Simulation summary

We ran CCSD(T)//ωB97X-D3(BJ) on the gas-phase dissociative ionization e⁻ + GeCl(NMe2) → GeCl + NMe2⁺ + 2 e⁻ (remark: not checked against measurements; a ground state's spin is unsure; the ion is taken intact, though it has a lower isomer) and found that its reaction threshold energy from thermochemistry at 0 K is 12.36 eV.
We ran r2SCAN on a Ga atom (bonded to 5 O; 3.80 Å from the defect) at an O vacancy holding two H (charge 0; as two H on metals; the missing O was bonded to 1 In, 1 Ga and 2 Zn; nearest metals Ga at 1.9 Å, Zn at 2.2 Å, In at 2.4 Å, Zn at 2.5 Å and Ga at 3.5 Å) in InGaZnO4 (amorphous, quench rate = 3 K/ps) (remark: not checked against measurements; a learned potential made the glass; with the core hole its sign may differ) and found that its initial-state Ga 1s core-level shift (CLS) from the mean Ga binding energy in the defect-free film is -0.39 eV and its initial-state contribution to the Ga 1s binding energy shift, referenced to the same atom with no defect present is -0.01 eV.
We ran ωB97M-V//ωB97X-D3(BJ) on the gas-phase reaction SiCl(CH3)3 + Si(CH3)(OSiH3)3 → Si(CH3)4 + SiCl(OSiH3)3 (second reactant: a molecular model of a methyl; surface modeled: a low-k organosilicate) (remark: not checked against measurements) and found that its Δ_rH(298 K) is 23.0 kJ/mol, its reaction Gibbs energy Δ_rG at 100 °C and 1 bar is 19.4 kJ/mol, its reaction Gibbs energy Δ_rG at 200 °C and 1 bar is 19.2 kJ/mol, its reaction Gibbs energy Δ_rG at 300 °C and 1 bar is 19.1 kJ/mol and its reaction Gibbs energy Δ_rG at 400 °C and 1 bar is 19.2 kJ/mol.
When the gas-phase reaction Hf(vinyl)Cl3 → HfHCl3 + C2H2 is calculated with r²SCAN-D4//PBE0-D3(BJ) (remark: not checked against measurements; the saddle lies below the separated products), the H_TS − H_reactants at 298 K, single step is 178.1 kJ/mol.
We ran PBE0-D3(BJ)//ωB97X-D3(BJ) on dissociative electron attachment to gas-phase SbO2Cl yielding SbO2⁻ + Cl (remark: not checked against measurements) and found that its reaction threshold energy from thermochemistry at 0 K is -0.87 eV.
We ran r2SCAN on an O dangling bond (backed by one Si) near the interface of SiO2 on the polar faces of 4H-SiC (3.3 Å into the amorphous SiO2 from interface 1, the Si face, (0001), of 4H-SiC against SiO2, total charge 0, reaction: O-H + H′2 → O-H′ + HH′) (remark: one path at one site in one model; the same calculation in HSE06 missed its lab check) and found that its energy barrier from the initial state to the transition state is 3.08 eV, its reverse barrier is 3.13 eV and its ΔE_rxn is -0.05 eV.
When (Y, Al) co-substituted perovskite CaTiO3 (6 Y on Ca sites and 6 Al on Ti sites per 8 formula units) (single SQS cell, stress σ = 0, SG Pm, pseudocubic setting with a ≤ b ≤ c) is calculated with r²SCAN+rVV10 (remark: not checked against measurements; the perovskite cell's tilts and polarity may come from its cation order; includes local shifts around the defects), the mean Ti polar displacement along the a axis is 0.000 angstrom, the average polar displacement of Ti along b is 0.045 angstrom, the mean Ti polar displacement ⟨u_c⟩ is 0.035 angstrom and the polarization estimated from nominal ionic charges is 1.1 μC cm⁻².
We ran transition-state theory on rev-vdW-DF2//r²SCAN+rVV10 on the reaction Br* + H* → HBr(g) (recombinative desorption) at two neighbouring atoms of a step's edge (Si-Br and Si-H) on otherwise H-covered 4H-SiC(000-1) with bilayer steps (2.62 nm² cell) (remark: r2SCAN+rVV10 missed its lab check on barriers; a spin crossing wasn't calculated; the products lie above the transition state; the saddle may be that of another motion) and found that its log k (base 10, s⁻¹), 1100 °C is 1.4, its log k (base 10, s⁻¹), 1350 °C is 3.5 and its log k (base 10, s⁻¹), 1600 °C is 5.1.
When the homogeneous gas reaction in which Ta(CH3O)5 and BH3 swap ligands to yield TaH(CH3O)4 and BH2OCH3 is calculated with collision theory for hard spheres 5 Å across (remark: not checked against measurements; no saddle was found, and the real rate may be far lower), the log10 k_∞ at 100 °C (upper limit, k_∞ in cm³ molecule⁻¹ s⁻¹) is -9.2, the log10 k_∞ at 200 °C (upper limit, k_∞ in cm³ molecule⁻¹ s⁻¹) is -9.2, the log10 k_∞ at 300 °C (upper limit, k_∞ in cm³ molecule⁻¹ s⁻¹) is -9.1 and the log10 k_∞ at 400 °C (upper limit, k_∞ in cm³ molecule⁻¹ s⁻¹) is -9.1.
We ran PBEsol on wz-Al0.67Sc0.33N with a cation-site B concentration of 8.33% ((0001) growth plane, +1% biaxial strain, disorder represented by a single quasi-random Al28Sc16B4N48 supercell) (remark: not checked against measurements) and found that its static relative permittivity ε_r normal to c at constant strain is 10.84 and its ε_∥(0) for E ∥ c at fixed strain is 19.05.
We ran r2SCAN on Mg on Si's site next to Si on N's site in β-Si3N4 (P63/m) (charge -2, C1 but nearly Cs symmetry, local vibrational mode: the highest of 4 found about its light atoms, mostly of atoms other than the defect's Mg) (remark: further local modes may be missing) and found that its fraction of the mode's kinetic energy on one N atom 1.88 Å from the defect Mg atom is 0.74 and its mode KE fraction on one nearby Si is 0.10.
We ran r²SCAN+rVV10 on lone hafnium atom on a free-standing one-layer 1H-MoS2 membrane with one missing S atom in the top face (at the site where it settles coming from above) (remark: this method missed its lab check) and found that its height above the mid-plane of the sheet is 1.97 angstrom.